crystal & system & functional & remark & result \\
\hline
adsorbate-free W(110) & surface W atom (bonded to 10 W, and to Ga of the adsorbate; level with the adsorbate-free surface's top heavy atom; one of 3 alike) beside the adsorbed product of the step GaMe3 → GaMe2* + Me*, at a coverage of 0.88/nm² & PBEsol ΔSCF on r²SCAN+rVV10 geometries & its lab check passed, but had no case like this; the product may have lower forms & binding energy of the W 4f7/2 photoemission line (zero at the Fermi level, calibrated using one measured line) 31.16 eV; ΔBE(W 4f7/2) vs. the substrate peak -0.23 eV \\
clean CoSi$_{2}$(111) surface with Si–Co–Si trilayer termination & W atom (bonded to O and 4 Cl, and to Si and Co of the surface) of intact adsorbed WOCl4, at a coverage of 0.91/nm² & r²SCAN ΔSCF on r²SCAN+rVV10 geometries & its lab check passed, but had no case like this; partly dissociated, with a bond stretched by over 18%; its calibration, in a metal, may not carry over; at best metastable, as a reacted form is lower; less sure for a transition metal in a compound & binding energy of the W 4f7/2 photoemission line (zero at the Fermi level, calibrated using one measured line) 32.41 eV \\